Calculated properties

| compound | symmetry | case | theory | remark | result | experimental value |
|---|---|---|---|---|---|---|
| Sc₂SbS | R3m, no. 160 | (112̄0) face, film 5.6 angstroms in thickness | DFT (PBEsol) | - | surface energy 1.15 J/m2 | - |
| GaCuTe₂ | P3m1, no. 156 | - | DFT (r2SCAN) | - | volume 27.6 Å³/atom | - |
| Rh4Pt5Zn | P4/mmm | (101) surface, 10.8 Å film | HISS | doubtful: it includes the strain energy of another functional's geometry | surface energy 2.17 J/m2 | - |
| Al₂AgCo | I4̄m2, no. 119 | - | DFT (r2SCAN) | - | density of states within about 0.4 eV of the Fermi level 0.451 states/eV per atom | - |
| Sc2ZrN2 | R-3m | - | HSEsol | - | density of states within about 0.2 eV of the Fermi level 0.399 states/eV per atom | - |
| TlGeSbBr₆ | P312, no. 149 | (112̄0) face, film 7.1 angstroms in thickness | hybrid DFT (HSE06) | - | surface energy 0.05 J/m2 | - |
| Sn₃S₄Se₂ | - | neutral Se-on-Sn antisite defect (SeSn) (next to 5 S and 1 Se) in a sheet, 27 atoms per supercell | HSE06@PBE | - | ionization potential 6.64 eV | - |
| TaTi2C3 | P-3m1 | - | rev-vdW-DF2 | - | density of states within about 0.4 eV of the Fermi level 0.264 states/eV per atom | - |
| Zn₄CdMgS₆ | P3m1, no. 156 | neutral S vacancy (VS) (site 4 of 6), 36-atom supercell, elemental reference states | DFT (r2SCAN) | - | formation energy 4.30 eV | - |
| double perovskite YSr₂SbO₆ | - | (010) face, film 5.9 angstroms in thickness | DFT (PBEsol) | - | electron affinity 2.65 eV | - |
| Mg2CuAs2O8 | P-1 | (001) surface, 6.2 Å film | HISS | - | electron affinity 4.66 eV | - |
| PdAl2 | Fm-3m | Hg substituting for Al, 1 in 32 | hybrid DFT (HSE06) | doubtful | density of states within about 0.4 eV of the Fermi level 0.292 states/eV per atom | - |
| ordered In₀.₂₅Ga₀.₇₅P₀.₇₅Sb₀.₂₅ | P3m1, no. 156 | (112̄0) face, film 8.1 angstroms in thickness | DFT (PBEsol) | - | electron affinity 3.90 eV | - |
| Al | Immm, no. 71 | - | DFT (r2SCAN) | - | density of states within about 0.4 eV of the Fermi level 0.387 states/eV per atom | - |
| Mg5Sc4 | I4/mmm | neutral Mg vacancy (next to 6 Mg and 6 Sc), 27-atom cell | BEEF-vdW | doubtful: the average over energy may be far from the value at the Fermi level itself, and can even change the other way | density of states within about 0.4 eV of the Fermi level 1.076 states/eV per atom | - |
| thortveitite-type In₂Ge₂O₇ | - | Bi incorporated on the Ge sublattice (BiGe), on 1 of 6 sublattice sites | DD-RSH-CAM | doubtful | computed widest gap near the Fermi level 2.705 eV | undoped In2Ge2O7 (C2/m): band gap = 4.43 eV |